* C7H10N2O2 (space group P-1), at 2 GPa: DFT (LDA) calculated minimum vertical band gap 4.097 eV